According to HSE06//r2SCAN+rVV10, a rearranged form of bare monoclinic HfO2(001), after replacing 2.8 O per nm² by S (1.05 nm² cell) has a HOMO level of the slab's upper half relative to vacuum of -7.62 eV and a conduction band edge of the slab's upper half on the absolute (vacuum) scale of -3.49 eV. At the transition-state theory on rev-vdW-DF2//r2SCAN+rVV10 level, bis(acetylacetonato)dicarbonylruthenium adsorbed on bare Ru(0001) (1.57 nm² cell) (remark: this method missed its lab check on desorption; the adsorbed molecule has a nearly broken bond) shows an activation energy for molecular desorption from the Arrhenius equation at 250 °C of 3.57 eV, a log10 of the molecular desorption rate constant in s⁻¹ at 150 °C of -21.7, a log10 of the molecular desorption rate constant in s⁻¹ at 250 °C of -13.5, a log10 of the molecular desorption rate constant in s⁻¹ at 350 °C of -8.0 and a log10 of the molecular desorption rate constant in s⁻¹ at 450 °C of -4.1. At the HSE06 + Boltzmann transport with a constant mean free path level, Ta2Co [I4/mcm, no. 140] (r2SCAN structure) (remark: the same calculation in r2SCAN missed its lab check) shows a low-field ordinary Hall constant at 295 K for a field applied along the a direction (positive if hole-like) of 2.16 ×10⁻¹⁰ m³/C, an ordinary Hall coefficient R_0 in the low-field limit (T = 295 K, H ∥ c, negative for electrons) of -1.11 ×10⁻¹⁰ m³/C and an orientationally averaged weak-field ordinary Hall coefficient at 295 K of 1.07 ×10⁻¹⁰ m³/C. At the transition-state theory on optB88-vdW//r2SCAN+rVV10 level, the reaction [C2H6N]* + Hf(NEtMe)4 → NEtMe* + [C2H6N]Hf(NEtMe)3 (Hf(NEtMe)4 = tetrakis(ethylmethylamido)hafnium) at a full inhibitor layer of bis(dimethylamino)dimethylsilane (bound by SiMe2(NMe2)2 → SiC4H12N* + C2H6N*; 1.3 per nm²) on pristine W(110) (1.48 nm² cell, gas at 10 Pa) (remark: not checked against measurements; from a constrained structure, not a true saddle; the final products' energy is unknown; with estimated vibrations) shows a log10(net TOF / s⁻¹) at 150 °C, without competing reactions of -36.3, a log10(net TOF / s⁻¹) at 250 °C, without competing reactions of -30.8 and a log10(net TOF / s⁻¹) at 350 °C, without competing reactions of -27.0. At the r2SCAN on r2SCAN+rVV10 geometries level, an O atom (in C5H7O2; bonded to C, and to Zn of the surface; one of 2 alike) of reacted acetylacetone (enol) (split into C5H7O2 (on Zn) and H (on O)) on hydroxylated wurtzite ZnO(0001) (5.6 bridging OH/nm²) (coverage 0.92 per nm²) (remark: the slab has an unscreened polarization field; other products may be lower) shows a ground-state Bader charge of O of -1.24 e, a Q_Bader of O (final state, incl. core-hole charge) of -0.74 e, a ΔN_Bader of the adsorbate (core-hole state minus ground state, overestimates charge transfer) of 0.17 and an initial-state ΔBE(O 1s) range across like atoms (max − min) of 0.08 eV. According to RPBE//r2SCAN+rVV10, the reaction Ga* + CH3CN(g) → Ga(CH3CN)* at a top Ga atom (originally bonded to 3 F and 2 O) on F-terminated β-Ga2O3(010) (11.6 F/nm²) (1.37 nm² cell) (remark: not checked against measurements; the surface is metastable, as it has a lower form) has a ΔE_uptake of the ligand of -0.73 eV. According to ωB97X-D3(BJ), an intermediate of the gas-phase ligand exchange RhCp(CO)2 + Al(CH3)3 → Rh(CH3)(CO)2 + Al(CH3)2Cp (singlet, with both the old and the new bonds, off the path) has a length of the Rh–C bond that is cleaved in the reaction of 2.38 Å, a Mayer bond order (MBO) of the Rh–C bond cleaved during the reaction of 0.71, a length of the Al–C bond that is cleaved in the reaction of 2.21 Å, a Mayer bond order (MBO) of the Al–C bond cleaved during the reaction of 0.43, a Rh-C bond distance (bond that forms during the reaction) of 2.17 Å and a MBO(Rh–C) for the bond formed during the reaction of 0.65. At the PBEsol ΔSCF on r2SCAN+rVV10 geometries level, a Cl atom (bonded to Al and 2 Ru of the surface; one of 2 alike) of reacted SnCl4 (split into Cl2Sn (on Ru) and 2 × Cl (on Al and Ru)) on RuAl(110) (clean surface) (coverage 1.00 per nm²) (remark: its lab check passed, but had no case like this; other products may be lower) shows a Cl 2p3/2 binding energy (referenced to the Fermi level, calibrated to one measured line) of 198.97 eV.